First-principles data

low-cristobalite SiO2(101) (single-silanol coverage: 4.9 nm⁻²), band of the Si-O stretch of OH bonded to Si (mixed with the motion of the slab's own bonds; 2 modes per cell) at the reacting site after the step O-H* + Si(nPr)Cl3 → O-SiCl3* + C3H8, 1.6 nm² cell / DFT-PBEsol (remark: not checked against measurements; the product may have lower forms; rough, from few k-points) / infrared intensity (per cell, summed over both in-plane directions) 160 km/mol
F-terminated m-HfO2(-111) (18.3 F nm⁻²), Co atom (bonded to 7 C) of intact adsorbed CoCp(CO)2, coverage 0.76 per nm² / r2SCAN ΔSCF on r2SCAN+rVV10 geometries (remark: its lab check passed, but had no case like this; the surface is metastable, as it has a lower form; its calibration, in a metal, may not carry over; a bond of the surface opens; less sure for a transition metal in a compound) / core-level Co 2p3/2 binding energy (from the vacuum level of the adsorbate-free surface, calibrated to one measured line) 786.90 eV
wurtzite ZnO with Be on 25% of the cation sites, (0001) film at -3% biaxial strain, one quasi-random Zn36Be12O48 cell, uniform polarization reversal through the layered hexagonal structure / HSE06 on r2SCAN+rVV10 geometries (remark: the band's highest image may be no saddle) / theoretical band gap (at the transition state) 3.25 eV